The reaction N-H* + SiH2(NMe2)2 → N-SiH2(NMe2)* + HNMe2 (first ligand exchange) on β-Si3N4(0001) slab with 6.0 NH2 and 6.0 NH surface sites per nm² (1.50 nm² cell) was studied in r2SCAN+rVV10, where its TS bond length of the new H-N bond equals 1.37 Å, its TS bond length of the new Si-N bond equals 1.86 Å, its TS bond length of the scissile N-H bond equals 1.27 Å, its TS bond length of the scissile Si-N bond equals 1.98 Å and its transition-state ν_imag (lower bound) equals 1290 cm⁻¹.